[v2-sregTM] CaAgGe2, (010) film, about 8 Å thick (on the ordered crystal's own axes): density of states within about 0.2 eV of the Fermi level = 0.451 states/eV per atom
[PBEsol] Ni₃Si(100) slab (I4/mmm), 5.2 Å film: density of states within about 0.2 eV of the Fermi level = 1.208 states/eV per atom